intermetallic Au2ZnGa2 [P-3m1] by PET-OMat-S (machine-learned potential) → elastic modulus C44 10.41 GPa, VRH Poisson's ratio 0.430, polycrystalline longitudinal sound velocity 2.910 km/s, transverse sound velocity v_t of the polycrystalline aggregate 1.017 km/s, θ_D^el 129.8 K